Simulation summary

Q: What does r²SCAN give for an O atom (neighbours Ga at 2.02 Å (which has 5 O), In at 2.06 Å (5 O), In at 2.12 Å (5 O), Zn at 2.40 Å (5 O); 2.55 Å from the defect) at an O vacancy holding two H (charge 0; as two H on metals; the missing O was bonded to 1 In, 1 Ga and 1 Zn; nearest metals Ga at 1.8 Å, Zn at 2.2 Å, In at 2.3 Å, Zn at 2.8 Å and Ga at 3.6 Å) in am-InGaZnO₄ (remark: not checked against measurements; a learned potential made the glass; includes a lasting rearrangement of the glass; with the core hole its sign may differ)?
A: The O 1s BE shift (initial state only) vs. mean O BE of the defect-free film is -0.30 eV and the initial-state contribution to the O 1s binding energy shift, referenced to the same atom with no defect present is -1.10 eV.

Q: What does RPBE on rescaled r²SCAN geometries give for a free-standing (112̄0) slab, 0.41 nm thick, of Ru (#194) (3-layer slab at 300 K, current in the [0001] direction) (remark: not checked against measurements; functionals differ widely on its moments)?
A: The conductance per unit width in the ballistic limit is 6.14 G₀/nm, the ballistic Landauer conductance per cross-sectional area G/A is 1.16 ×10¹⁵ S/m², the per-area ballistic conductance ratio (G/A)/(G/A)_bulk is 0.703 and the conductivity ratio σ/σ_bulk assuming equal, constant relaxation times is 0.409.

Q: What does binary-encounter-Bethe (BEB) theory on Hartree-Fock orbitals with an ωB97M-V threshold give for gaseous Hdmpd (name: 2,4-dimethyl-1,3-pentadiene) (remark: not checked against measurements)?
A: The total electron-impact ionization cross section at 70 eV is 17.3 Å², the total electron-impact ionization cross section at 100 eV is 16.8 Å², the total electron-impact ionization cross section at 200 eV is 13.3 Å², the total electron-impact ionization cross section at 500 eV is 7.74 Å² and the total electron-impact ionization cross section at 1000 eV is 4.68 Å².

Q: What does PBEsol give for Al5 Mo1 (#167) (remark: not checked against measurements)?
A: The squared Drude plasma frequency (ħω_p)² along a is 14.4 eV² and the (ħω_p,c)² is 16.7 eV².

Q: What does HSE06-D3//r²SCAN+rVV10 give for HBr on hydroxyl-covered monoclinic HfO₂ (1̄11) with μ1-OH, bridging OH and H₂O densities of 2.3, 2.3 and 2.3 nm⁻², respectively (coverage 0.76 per nm², reacted: split into Br (on Hf) and H (on O), 1 Br-H bond opened) (remark: not checked against measurements; other products may be lower)?
A: The E_ads for reactive adsorption from the gas phase (negative if exothermic) is -1.78 eV.

Task: estimate the rev-vdW-DF2 result for CH3CH2CH3 adsorbed on Si-terminated NiSi2(111) (remark: this method missed its lab check).
Answer: surface binding energy of the adsorbate, E_b (negative if bound) -0.29 eV and formation energy relative to CH₄(g) and H₂(g) 1.05 eV

Task: estimate the rev-vdW-DF2//r²SCAN+rVV10 result for the removal of one surface atom as AlI(g) on I adsorbed on clean Al(111), coverage 4.8 nm⁻² (0.83 nm² supercell) (remark: not checked against measurements; an upper bound).
Answer: removal energy at the easiest site found, with any ligands taken from the surface 2.15 eV

Task: estimate the r²SCAN+rVV10 result for a rearranged hydroxyl-terminated (OH) hexagonal La₂O₃(0001) slab after HCl adsorption at 3.3 molecules nm⁻² (1.20 nm² supercell) (remark: a rebuilt layer, which a real surface needn't reach).
Answer: avg. Bader partial charge prior to modification, surface O binding 1 added H -1.37 e, avg. Bader partial charge, surface O carrying 1 added H, after modification -1.35 e, mean O–La back-bond length before modification, for back bonds that stay intact, surface O bonded to 1 of the added H 2.500 Å and average length of the unbroken O–La back bonds after surface modification, for surface O atoms with 1 added H attached 2.620 Å

Task: estimate the PBEsol on r²SCAN geometries result for an extra Cu in BPSG doped at 3 B and 2 P per 14 Si (average of the lowest-energy sites of the cells) (remark: not checked against measurements; the glass is a bond-switching model; inside a band).
Answer: (+/2+) level relative to the valence band maximum -0.24 eV

Task: estimate the ωB97M-V/SMD//B3LYP-D4 result for the reaction H₂O + Ge(OH)(GeH₃)₃ → GeH₄ + Ge(OH)₂(GeH₃)₂ in aqueous solution (1 molar in pure water, molecules treated as undissociated, explicit solvent omitted) (remark: checked against only a few measurements).
Answer: reaction Gibbs energy Δ_rG at 25 °C -13.0 kJ mol⁻¹ and reaction energy (electronic, no ZPE or thermal corrections) 6.0 kJ mol⁻¹

Q: What does harmonic transition-state theory on RPBE//rev-vdW-DF2 give for the elementary step cyclo[CH₂CH₂CH₂CH₂CH]* → cyclo[CH₂CH₂CH₂CHCH]* + H* on the Al/Rh-terminated RhAl(110) surface?
A: The log10(k_f/s⁻¹) at 200 °C is 9.6, the log10(k_f/s⁻¹) at 300 °C is 10.2, the log10(k_f/s⁻¹) at 400 °C is 10.6 and the log10 of the site-normalized backward rate constant in s⁻¹ at unit coverages, 300 °C is 4.8.

Q: What does optB88-vdW//rev-vdW-DF2 give for the reaction Ir(MeCp)(chd)* → Ir(chd)* + (MeCp)* on Ir(111) precovered with 5.0 O per nm² (1.61 nm² cell, chd: 1,3-cyclohexadiene) (remark: the same calculation in rev-vdW-DF2 missed its lab check on clean surfaces' barriers; the barrier may be too high, as the path starts above the reactants' lowest state; any barrier to entering the layer is left out; DFT didn't follow the whole path)?
A: The apparent activation energy relative to the gas-phase reactant is -0.79 eV.